First-principles data

We ran HSE06 ΔSCF on r2SCAN+rVV10 geometries on a Mo atom (in Cl3H3MoN2; bonded to N and 3 Cl, and to O of the surface) of the adsorbed product of the step O-MoCl4* + N2H4 → O-MoCl3(NHNH2)* + HCl (earlier: MoCl5 binds at O-H and loses Cl as HCl) on α-cristobalite SiO<sub>2</sub>(101) surface with 4.9 single silanol groups per nm² (θ = 0.61 nm⁻²) (remark: not checked against measurements; the product may have lower forms; about the mean of a spin-split line; functionals disagree widely; less sure for a transition metal in a compound) and found that its core-level Mo 3d5/2 binding-energy shift (relative to Mo bonded to 6 C in gaseous hexacarbonylmolybdenum) is 2.75 eV.

When the formation of the CuCl⁺/F⁻ ion pair in electron collisions with free CuFCl molecules is calculated with PBE0-D3(BJ)//ωB97X-D3(BJ) (remark: not checked against measurements), the minimum energy thermochemically required for the reaction at 0 K is 10.07 eV.

We ran rev-vdW-DF2 on MoF<sub>4</sub> on the Si-terminated (110) surface of Mo<sub>5</sub>Si<sub>3</sub> (remark: this method missed its lab check on binding energies) and found that its ΔG of adsorption at 200 °C and a pressure of 10 Pa, harmonic adsorbate model is -1.08 eV, its ΔG of adsorption at 300 °C and a pressure of 10 Pa, harmonic adsorbate model is -0.77 eV and its ΔG of adsorption at 400 °C and a pressure of 10 Pa, harmonic adsorbate model is -0.47 eV.

When gaseous Ti(OMe)2⁻ (doublet, anion of: dimethoxotitanium) is calculated with ωB97X-D3(BJ), the titanium–oxygen distance (centre to ligand) is 1.846 Å and the θ(O–Ti–O) is 178 deg.

When a Zn atom (bonded to 4 O; 3.83 Å from the defect) at an O vacancy holding two H (charge 0; as two H on metals; the missing O was bonded to 4 Zn; nearest metals Zn at 1.9 Å, Zn at 2.0 Å, Zn at 2.1 Å, Zn at 2.1 Å and Zn at 3.7 Å) in amorphous In-Ga-Zn oxide (In:Ga:Zn = 1:1:4) is calculated with LAK on r2SCAN geometries (remark: such values missed their lab check; a learned potential made the glass; includes a lasting rearrangement of the glass), the ⁶⁷Zn quadrupole coupling constant (C_Q) is 21.6 MHz.

We ran rev-vdW-DF2 on H<sub>2</sub> on Ru(0001) with 5.9 preadsorbed C<sub>2</sub>H<sub>5</sub> per nm² (simulation cell of 1.02 nm² in the surface plane) (remark: this method missed its lab check on clean surfaces; a stray imaginary mode, so a lower structure may lie near; an adsorbed state may be short-lived; it may split as it lands; it binds differently on the clean surface) and found that its adsorption energy difference from the bare surface (positive if weaker) is 0.45 eV.

When the gas-phase reaction Al(CH3O)(CH3)2 → AlH(CH3)2 + HCHO is calculated with ωB97M-V//PBE0-D3(BJ) (remark: this method missed its lab check), the ΔH<sub>rxn</sub> at 298 K is 226.0 kJ/mol.

When a Ca<sub>Al</sub> center in alpha-alumina is calculated with HSE, the nearest-neighbour Ca–O distance, charge state +1 is 2.08 Å, the distance of the Ca atom from the lattice site, charge +1 is 0.31 Å, the nearest-neighbour Ca–O distance, charge state 0 is 2.07 Å, the distance of the Ca atom from the lattice site, charge 0 is 0.30 Å, the nearest-neighbour Ca–O distance, charge state -1 is 2.06 Å and the distance of the Ca atom from the lattice site, charge -1 is 0.26 Å.

When off-center O on the Os site in Al<sub>3</sub>Os<sub>2</sub> in No. 139 is calculated with r2SCAN + defect scattering theory (remark: not checked against measurements; spin-orbit coupling would change it), the direction-averaged residual resistivity per atomic percent in the dilute limit is 51.3 μΩ cm per at.%, the a-axis residual resistivity per atomic percent in the dilute limit is 32.4 μΩ cm per at.% and the c-axis residual resistivity per atomic percent in the dilute limit is 89.2 μΩ cm per at.%.

We ran binary-encounter-Bethe (BEB) theory on Hartree-Fock orbitals with an ωB97M-V threshold on gaseous GeF3Br (name: bromotrifluorogermane) (remark: not checked against measurements) and found that its total ionization cross section at an incident electron energy of 200 eV is 7.15 Å², its total ionization cross section at an incident electron energy of 500 eV is 4.50 Å² and its total ionization cross section at an incident electron energy of 1000 eV is 2.81 Å².

When Al<sub>2</sub>MgSi<sub>2</sub> in No. 164 (geometry optimized at the r²SCAN level) is calculated with r2SCAN + Boltzmann transport with a constant mean free path (remark: not checked against measurements), the orbital magnetoresistance with the field perpendicular to the current (three-axis average, field × mean free path = 100 T nm) is 3.0 %, the orbital magnetoresistance with the field perpendicular to the current (three-axis average, field × mean free path = 1000 T nm) is 110 %, the orbital Δρ<sub>∥</sub>/ρ<sub>0</sub> averaged over three axes at Bℓ = 100 T·nm is 0.92 % and the orbital Δρ<sub>∥</sub>/ρ<sub>0</sub> averaged over three axes at Bℓ = 1000 T·nm is 12 %.

When MoCl<sub>4</sub> on Mo(110) with 10.7 preadsorbed NH per nm² (simulation cell of 1.12 nm² in the surface plane) is calculated with rev-vdW-DF2 (remark: the layer rearranges into a higher form than its reference, and a lower one may exist; an adsorbed state may be short-lived), the total net Bader charge summed over the adsorbate atoms is -1.11 e, the Δφ on adsorption is 1.72 eV and the highest harmonic vibrational frequency of the adsorbate is 321 cm-1.

We ran r2SCAN+rVV10 on MoF6 adsorbed on amorphous HfO<sub>2</sub> with 6.7 × 10¹⁴ F atoms/cm² (lateral cell area: 1.19 nm²) (remark: includes a rearrangement of the surface; one patch of a glass that a learned potential made; the slab has a lower form) and found that its adsorption-induced change in cell dipole moment, positive with the positive end outward is -0.52 e Å, its vibrational zero-point term in the adsorption energy is 0.05 eV and its ΔS<sub>ads</sub> (harmonic, 250 °C, 1 bar) is -192 J/(mol K).

We ran B3LYP-D4/C-PCM with no outer waters on Bi(H<sub>2</sub>O<sub>2</sub>)(OH)(H<sub>2</sub>O)<sub>4</sub>²⁺ (aq) (distorted pentagonal pyramidal, singlet, ligand bound by 1 OH, protonated at O and coordinated O; ligand, in any protonation state: peroxide) and found that its bond length from Bi to the ligand's OH is 2.656 Å, its Bi–OH distance is 2.125 Å, its shortest Bi–OH2 bond length is 2.447 Å and its length of the longest bismuth–water bond is 2.511 Å.

When a 5-atom Fe cluster on graphene (unreacted with the surface) is calculated with GGA-PBEsol (remark: the same calculation in r2SCAN+rVV10 missed its lab check), the energy of the heaped or upright form less the flat-lying form is -1.22 eV.

We ran r2SCAN+rVV10 on H<sub>2</sub>O<sub>2</sub> adsorbed on fluorinated rutile TiO<sub>2</sub>(110) with 5.2 terminal and 5.2 bridging F per nm² (undissociated, 0.87 molecules/nm²) (remark: the surface is metastable, as it has a lower form) and found that its length of the shortest adsorbate-to-surface O-Ti bond is 2.32 Å, its O-H(ads)···F hydrogen bond length (shortest, H···F) is 1.70 Å, its largest-magnitude change in O-O bond length on adsorption (signed) is -0.027 Å and its largest-magnitude change in O-H bond length on adsorption (signed) is 0.019 Å.

We ran transition-state theory on optB88-vdW//r2SCAN+rVV10 on tetrakis(dimethylamido)hafnium adsorbed on a full inhibitor layer of HCOOH (bound by HCOOH → CHO2* + ½ H2; 7.4 per nm²) on clean W(110) surface (lateral cell area: 1.48 nm²) (remark: not checked against measurements; with estimated vibrations) and found that its Arrhenius E<sub>a</sub> for molecular desorption at 250 °C is 1.36 eV, its log10 k<sub>des</sub> (k<sub>des</sub> in s⁻¹) for desorption of the intact molecule at 150 °C is 7.4, its log10 k<sub>des</sub> (k<sub>des</sub> in s⁻¹) for desorption of the intact molecule at 250 °C is 10.6 and its log10 k<sub>des</sub> (k<sub>des</sub> in s⁻¹) for desorption of the intact molecule at 350 °C is 12.6.

When the reaction Mg* + F* + HI(g) → MgI* + HF(g) at a top Mg atom (originally bonded to 5 F) on MgF<sub>2</sub>(110) (lateral cell area of 1.58 nm²) is calculated with r2SCAN+rVV10 (remark: not checked against measurements), the reaction energy of the ligand uptake step is 0.55 eV.

When Sc-doped rutile TiO<sub>2</sub> with 2 Sc replacing Ti and 1 O vacancy per 8 formula units (most stable candidate in the search, (101) layer of P1 symmetry locked in plane to the MoO<sub>2</sub> lattice) is calculated with r2SCAN+rVV10 (remark: not checked against measurements), the O character of the VBM is 0.98, the CBM Ti fraction is 0.89 and the CBM O fraction is 0.09.

When randomly distributed Si_Hf substitutional defects in hafnium disilicide in No. 63 (18% of Hf sites, equivalent to 5.9 per 100 total lattice sites, no thermal vibrations, isotropic average) is calculated with PBEsol + Kubo-Greenwood (remark: not checked against measurements; many defects may have changed form on relaxing), the ρ<sub>0</sub> is 138 μΩ-cm and the residual electrical resistivity normalized by defect concentration is 23 μΩ cm per % of sites.

When gaseous Rh(acac) (acac: acetylacetonate) is calculated with r2SCAN-D4//ωB97X-D3(BJ) (remark: the singlet is spin-contaminated, so the true gap may be twice this; a ground state's spin is unsure), the singlet energy relative to the triplet is -6.0 kJ/mol.

When scission of surface-bound CCHCHCCC into surface-bound CCHCHC and C2 on the Al/Ir termination of IrAl(110) is calculated with harmonic transition-state theory on r2SCAN+rVV10//rev-vdW-DF2 (remark: the same calculation in rev-vdW-DF2 missed its lab check on barriers), the log10(k<sub>1</sub>/s⁻¹), forward step, T = 200 °C is -5.1, the log10(k<sub>1</sub>/s⁻¹), forward step, T = 300 °C is -1.9, the log10(k<sub>1</sub>/s⁻¹), forward step, T = 400 °C is 0.3 and the log10 of the backward rate constant in site⁻¹ s⁻¹ at 300 °C and unit coverages is -1.4.

When a Zn atom (neighbours O at 1.88, 1.89, 2.01 and 2.36 Å; nearest metal In at 3.13 Å) in non-crystalline InGaZnO<sub>4</sub> formed by cooling at 3 kelvin per picosecond (no defects, quench #3) is calculated with r²SCAN (remark: not checked against measurements; a learned potential made the glass), the Zn 1s XPS binding energy shift (initial-state approximation) referenced to the mean of all Zn sites in the defect-free film is 0.24 eV.

We ran HSE on wurtzite Al<sub>0.67</sub>Sc<sub>0.33</sub>N alloyed with Lu at 12.5% of the cation sites (fully relaxed Al<sub>26</sub>Sc<sub>16</sub>Lu<sub>6</sub>N<sub>48</sub> supercell, one special quasi-random structure) (remark: the same calculation in r2SCAN+rVV10 missed its lab check) and found that its ε<sub>∞</sub>,⊥ is 4.96 and its ion-clamped dielectric constant parallel to c is 5.20.

When the fifth transition state in the aqueous cleavage of the Si-N bond of Si(NH2)2F-NHSiH3 (a cluster model of silicon nitride) by NH3 (3 further explicit waters, etchant at 1 mol/L, associative path; at this point: H transfer) is calculated with B3LYP-D4/C-PCM, the interatomic distance r(Si-N) for the bond to the departing group is 1.996 Å and the imag. freq. (abs. value) is 1040 cm-1.

We ran r²SCAN on interstitial H in amorphous Ga-Zn oxide (Ga:Zn = 2:1) (168-atom sample no. 5) (remark: a learned potential made the glass; not checked against measurements; the RPA puts such levels lower in energy) and found that its E<sub>c</sub> − E(+1/-1) between the ground-state sites of the two charge states (q = -1: hydride only) is 0.04 eV and its energy separation E<sub>C</sub> − E<sub>T</sub> for the +1/-1 transition between the lowest-energy sites of the two charge states is 0.04 eV.

When fluorine substituting for oxygen in amorphous gallium zinc oxide with Ga:Zn = 1:1 (O site with Ga–O = 1.83 Å and Zn–O = 1.97, 2.07, 2.31 Å before defect formation, E<sub>F</sub> = E<sub>CBM</sub>, chemical potentials from ½F<sub>2</sub> and ½O<sub>2</sub>) is calculated with DD-PBE0 (remark: a learned potential made the glass; not checked against measurements; one site in one model), the E<sub>form</sub>, charge state +1 is 0.25 eV and the E<sub>form</sub>, charge state -1 is 0.00 eV.

We ran ωB97M-V/SMD//B3LYP-D4 on the first transition state in the aqueous cleavage of the Si-O bond of Si(OSi(OH)3)F2-OSi(OH)3 (a cluster model of SiO2) by HF (3 further explicit waters, etchant at 1 mol/L, associative path; at this point: Si-F forms and H transfer) and found that its WBI(Si–O_leaving) is 0.72, its q<sub>IAO</sub>(central Si) is 2.04 e, its IAO charge q(O) of the leaving atom is -1.01 e and its Wiberg bond order of the Si–F bond being formed is 0.19.

When an antiparallel bilayer of MoSe2 in AbA BaB stacking (anion positions in capital letters, lowest atomic plane first) is calculated with r2SCAN+rVV10 (remark: not checked against measurements), the zone-center VBM energy with the top-side vacuum level set to zero is -5.382 eV, the proportion of the valence-band-edge state localised in layer 1 from the bottom is 50 %, the proportion of the valence-band-edge state localised in layer 2 from the bottom is 50 %, the E<sub>CBM</sub>(0.53 Γ→K) − E<sub>vac</sub> (top side) is -4.020 eV, the CBM weight on layer 1 from the bottom is 50 % and the CBM weight on layer 2 from the bottom is 50 %.

We ran RPBE ΔSCF on r2SCAN+rVV10 geometries on a surface Co atom (bonded to 7 Si, and to Si of the adsorbate; 0.5 Å below the adsorbate-free surface's top heavy atom) beside reacted SiH3(NMe2) (split into C2H8NSi (on Co and Si) and H (on Co and Si)) on adsorbate-free CoSi<sub>2</sub>(111) cut to expose an intact Si-Co-Si sandwich layer (θ = 0.91 nm⁻²) (remark: its lab check passed, but had no case like this; its calibration, in a metal, may not carry over; other products may be lower) and found that its Fermi-referenced Co 2p3/2 XPS binding energy calibrated to a single measured peak is 778.80 eV.

We ran transition-state theory on optB88-vdW//r2SCAN+rVV10 on the reaction SiMe3(NMe2) → SiMe3* + NMe2* (SiMe3(NMe2) = (dimethylamino)trimethylsilane) on bare TiN(100) (1.16 nm² cell, gas at 10 Pa) (remark: r2SCAN+rVV10 missed its lab check on sticking probabilities; the product can fall back, so it assumes a further step that takes 1 s; with estimated vibrations) and found that its log10 of the site-normalised net rate (s⁻¹) at 150 °C, parallel reactions not considered is -10.8, its log10 of the site-normalised net rate (s⁻¹) at 250 °C, parallel reactions not considered is -11.9, its log10 of the site-normalised net rate (s⁻¹) at 350 °C, parallel reactions not considered is -12.6 and its log10 of the site-normalised net rate (s⁻¹) at 450 °C, parallel reactions not considered is -13.0.

We ran r2SCAN-D4//PBE0-D3(BJ) on the gas-phase reaction Ru(OAc)3 → Ru(OAc)2 + OAc (remark: not checked against measurements) and found that its BDE_298 is 321.0 kJ/mol.